{"compound": "single Rh adatom at an Cu-substituted B-type step of Rh(111), with every second edge atom replaced by Cu", "method": "transition-state theory on RPBE with PBEsol's prefactor", "remark": "the same calculation in r2SCAN+rVV10 missed its lab check on barriers; the adatom is metastable, as it's lower once it enters or rearranges the surface; the added element's arrangement is assumed; the prefactor is assumed, and may be tenfold off; only a scale, as the barrier is under 3 kT", "push-out rate per path for descending the step at 400 °C [s⁻¹]": 1.5e+11}
{"compound": "one adsorbed Cu atom at a step along the close-packed direction of Cu(100) with an alternating Cu–Ag edge", "method": "transition-state theory on PBEsol with r2SCAN+rVV10's prefactor", "remark": "the same calculation in r2SCAN+rVV10 missed its lab check on barriers; the adatom is metastable, as it's lower once it enters or rearranges the surface; the added element's arrangement is assumed; the prefactor is assumed, and may be tenfold off", "push-out rate per path for descending the step at 25 °C [s⁻¹]": 8.5e+06, "push-out rate per path for descending the step at 100 °C [s⁻¹]": 1.1e+08, "push-out rate per path for descending the step at 250 °C [s⁻¹]": 2.3e+09, "push-out rate per path for descending the step at 400 °C [s⁻¹]": 1.2e+10}